DFT results

monoclinic TaAg₃Se₂S₂ (001) (space group C2), atoms: as cut; r2SCAN+rVV10; IE (semilocal DFT) 4.83 eV; semilocal EA 3.67 eV
rhombohedral Bi₂Te₃ (0001); r2SCAN+rVV10; IE (semilocal DFT) 5.18 eV; semilocal EA 4.49 eV [lab value: Bi2Te3 (R-3m): ionisation energy 5.3 eV (photoemission threshold), electron affinity 5.2 eV]
ScInS3 (space group I41/amd), (001) surface, atoms: as cut; r2SCAN+rVV10; IE (semilocal DFT) 5.69 eV; semilocal EA 3.82 eV
Cs2BeF4 (space group Pnma), (010) surface; r2SCAN+rVV10; IE (semilocal DFT) 7.85 eV; semilocal EA -0.11 eV
monoclinic Zr₃Ca₂O₈ (100) (space group C2/m), atoms: as cut, against: SiC; r²SCAN; IE (semilocal DFT) 2.88 eV; semilocal EA -1.45 eV
orthorhombic MgSiN2 (space group Pna21), (010) surface; r2SCAN+rVV10; IE (semilocal DFT) 5.86 eV; semilocal EA 1.11 eV
Li6Nb2O7 (space group C2/c), (201) surface; r²SCAN (remark: about 0.7 eV more on a face of like energy); IE (semilocal DFT) 2.56 eV; semilocal EA 2.17 eV
NdCuO2 (space group R-3m), (11-20) surface; r²SCAN (remark: 4f levels left out); IE (semilocal DFT) 4.10 eV; semilocal EA 1.45 eV